Simulation summary

At the r2SCAN level, BiSc3O6 (space group Ia-3) shows a formation energy per atom of -3.13 eV/atom.

At the r2SCAN level, BaPdAs (space group P2_13) shows a formation energy per atom of -1.07 eV/atom.

According to r2SCAN, Cu16Se3S5 (space group P2) has a formation energy per atom of -0.16 eV/atom.

At the r2SCAN level, Ti2VCrSi8 (space group P3221) shows a formation energy per atom of -0.41 eV/atom.

At the r2SCAN+rVV10 level, In3Al3SiS8 (space group P222) (no spin) shows a formation energy per atom of -0.93 eV/atom.

At the r2SCAN level, RbBa3V2ReO12 (space group P-3m1) shows a formation energy per atom of -2.77 eV/atom.

According to r2SCAN, CsAlTh2Ti2O10 (space group P21/c) has a formation energy per atom of -3.48 eV/atom.

At the r2SCAN+rVV10 level, Li6PbZnGa4F24 (space group P312) shows a formation energy per atom of -2.90 eV/atom.

According to r2SCAN, Ba3Co4Al17 (space group Cmmm) has a formation energy per atom of -0.38 eV/atom.

At the r2SCAN level, Sc2CuSi (space group Pmc2_1) shows a formation energy per atom of -0.57 eV/atom.

According to r2SCAN, TaMnCoAl (space group F-43m) has a formation energy per atom of -0.31 eV/atom.

According to r2SCAN, Cs2Cd2O3 (space group C2/m) has a formation energy per atom of -1.24 eV/atom.